Calculated properties

crystal; symmetry; system; theory; remark; result
PbS(110) grown on CaPtO3(110); -; -; r2SCAN+rVV10 with HSE06 band edges; this method missed its lab check; conduction offset (film less substrate) -2.17 eV
CsErP2O7; P21/c; at 300 K; r²SCAN; -; frequency below which heat is carried in 100 nm grains (50%) 50 cm-1
YIr; Pnma; 193Ir Mössbauer spectroscopy; r²SCAN; -; "quadrupole splitting (Ir) 2.59 mm/s; field gradient Vzz (Ir) 16.7 ×10²¹ V/m²; field gradient's asymmetry (Ir) 0.20"
SrCu3Sn4O12; Im-3; at 600 K; r²SCAN; -; frequency below which heat is carried (50%) 69 cm-1
NaAgCuF5; C2/c; -; r2SCAN shifted to the HSE06 gap; -; direct absorption at 589 nm 14 per μm
Sc2WO6; P321; -; r²SCAN; -; "rms displacement at 298 K (Sc, c) 0.074 Å; rms displacement at 298 K (Sc, perpendicular to c) 0.073 Å; rms displacement at 298 K (W, c) 0.068 Å; rms displacement at 298 K (W, perpendicular to c) 0.060 Å; rms displacement at 298 K (O, c) 0.078 Å; rms displacement at 298 K (O, perpendicular to c) 0.076 Å"
Cr2CoIr9; P4/mmm; -; r2SCAN with spin–orbit coupling; -; "orbital moments (spins along c, Co) 0.085 μB; orbital moments (spins along [110], Co) 0.093 μB"
M-type LuTaO4; C2/c; W_Ta; r2SCAN with HSE06 band edges; -; "transition level above valence band (+1/0) 3.94 eV; transition level below conduction band (+1/0) 1.78 eV; transition level above valence band (0/-1) 4.67 eV; transition level below conduction band (0/-1) 1.05 eV"